[r²SCAN] tetragonal YFeGe (space group I4/mmm): volume = 19.0 Å³ per atom